{"compound": "SiH₂Cl₂ + CH₃SH → SiH₂ClSCH₃ + HCl TS (protolysis, gas phase)", "system": "along the singlet reaction coordinate", "method": "ωB97X-D3(BJ)", "interatomic distance R(Si-Cl) of the cleaving bond [angstrom]": 2.61, "Mayer bond order of the breaking Si–Cl bond": 0.48, "interatomic distance R(H-S) of the cleaving bond [angstrom]": 1.46, "Mayer bond order of the breaking H–S bond": 0.69, "forming Si–S bond length [angstrom]": 2.23, "Mayer bond order between the bond-forming Si and S atoms": 0.85}
{"compound": "the transition state of the gas-phase protolysis SiH2ClNH2 + NH3 → SiH2(NH2)2 + HCl", "system": "singlet path", "method": "ωB97X-D3(BJ)", "interatomic distance R(Si-Cl) of the cleaving bond [angstrom]": 2.95, "Mayer bond order of the breaking Si–Cl bond": 0.25, "interatomic distance R(H-N) of the cleaving bond [angstrom]": 1.08, "Mayer bond order of the breaking H–N bond": 0.77, "forming Si–N bond length [angstrom]": 1.86, "Mayer bond order between the bond-forming Si and N atoms": 0.78}
{"compound": "gas-phase ligand-exchange intermediate (reactants NiCl₂ + SiH₂Cl₂, products NiHCl + SiHCl₃)", "system": "spin triplet, original bonds retained alongside the new ones", "method": "ωB97X-V", "r(Si–Cl) for the bond made in the reaction [angstrom]": 2.17, "bond order (Mayer) of the Si–Cl bond formed on going from reactants to products": 0.87}
{"compound": "gas-phase transition state leading from CoH(PF₃)₃ and SiH₂Cl₂ to the oxidative-addition product CoH(SiH₂Cl)Cl(PF₃)₃", "system": "along the singlet reaction coordinate", "method": "ωB97X-D3(BJ)", "interatomic distance R(Si-Cl) of the cleaving bond [angstrom]": 2.23, "Mayer bond order of the breaking Si–Cl bond": 0.73, "forming Co–Si bond length [angstrom]": 2.48, "Mayer bond order between the bond-forming Co and Si atoms": 0.48, "forming Co–Cl bond length [angstrom]": 2.26, "Mayer bond order between the bond-forming Co and Cl atoms": 0.59}
{"compound": "intermediate in the aqueous cleavage of the Si-Cl bond of Si(SiH3)3-Cl (a cluster model of silicon after a halogen's etch) by acid hydrolysis with H3O⁺", "system": "4 further explicit waters, etchant at 1 mol/L, associative path; at this point: adduct", "method": "B3LYP-D4/C-PCM", "Si–Cl distance to the leaving group [angstrom]": 2.433, "Si–O distance to the incoming group [angstrom]": 2.022, "entering group–reaction centre–leaving group bond angle [deg]": 178}
{"compound": "SiCl₄ + CH₃SH → SiCl₃SCH₃ + HCl TS (protolysis, gas phase)", "system": "along the singlet reaction coordinate", "method": "ωB97X-D3(BJ)", "interatomic distance R(Si-Cl) of the cleaving bond [angstrom]": 2.60, "Mayer bond order of the breaking Si–Cl bond": 0.52, "interatomic distance R(H-S) of the cleaving bond [angstrom]": 1.48, "Mayer bond order of the breaking H–S bond": 0.64, "forming Si–S bond length [angstrom]": 2.23, "Mayer bond order between the bond-forming Si and S atoms": 0.89}
{"compound": "the transition state of the gas-phase insertion SiCl(CH3)3 + GeH2 → CH3Si(CH3)2GeH2Cl", "system": "singlet path", "method": "ωB97X-D3(BJ)", "interatomic distance R(Si-Cl) of the cleaving bond [angstrom]": 2.40, "Mayer bond order of the breaking Si–Cl bond": 0.57, "forming Si–Ge bond length [angstrom]": 2.61, "Mayer bond order between the bond-forming Si and Ge atoms": 0.60, "forming Ge–Cl bond length [angstrom]": 2.37, "Mayer bond order between the bond-forming Ge and Cl atoms": 0.59}
{"compound": "the transition state of the gas-phase ligand exchange MoCp2Cl2 + SiH3N(CH3)2 → Mo(N(CH3)2)Cp2Cl + SiH3Cl", "system": "singlet path, step 1 of 2", "method": "ωB97X-D3(BJ)", "r(Si–Cl) for the bond made in the reaction [angstrom]": 2.84, "bond order (Mayer) of the Si–Cl bond formed on going from reactants to products": 0.22}